Computed values

Task: estimate the r²SCAN result for Sc₂TaRh₉ in P4/mmm, #123.
Answer: wavelength (dip in reflectance) 440 nm and reflectance (dip in reflectance) 51 %

Q: What does r²SCAN give for CaNiGe in P4/nmm, #129?
A: The wavelength (dip in reflectance) is 440 nm and the reflectance (dip in reflectance) is 36 %.

Q: What does r²SCAN give for cubic TiAl₃?
A: The wavelength (dip in reflectance) is 660 nm and the reflectance (dip in reflectance) is 43 %.

Task: estimate the r²SCAN result for ordered V₂W₀.₅Mo₀.₅ in F-43m, #216.
Answer: wavelength (dip in reflectance) 700 nm and reflectance (dip in reflectance) 57 %

Task: estimate the r²SCAN result for Ba₂AuZn₄Ge₃ in P-4m2, #115.
Answer: wavelength (dip in reflectance) 720 nm and reflectance (dip in reflectance) 44 %

Q: What does r²SCAN give for Ti₆VRh₅ in Immm, #71?
A: The wavelength (dip in reflectance) is 440 nm and the reflectance (dip in reflectance) is 45 %.

Q: What does r²SCAN give for Sr2Pd3Bi in R-3m?
A: The wavelength (dip in reflectance) is 700 nm and the reflectance (dip in reflectance) is 55 %.

Task: estimate the r²SCAN result for Sr₂Pd₂Zn in Immm, #71.
Answer: wavelength (dip in reflectance) 600 nm and reflectance (dip in reflectance) 46 %

Task: estimate the r²SCAN result for Zr₄InC₂Sb in P-6m2, #187.
Answer: wavelength (dip in reflectance) 410 nm and reflectance (dip in reflectance) 39 %

Task: estimate the r²SCAN result for MgRhAuZn in Pmmm, #47.
Answer: wavelength (dip in reflectance) 460 nm and reflectance (dip in reflectance) 46 %

Q: What does r²SCAN give for ScRu₂Si in Fm-3m, #225?
A: The wavelength (dip in reflectance) is 420 nm and the reflectance (dip in reflectance) is 30 %.

Q: What does r2SCAN+rVV10 give for Sc₃CF₃ in R-3, #148?
A: The wavelength (dip in reflectance) is 610 nm and the reflectance (dip in reflectance) is 18 %.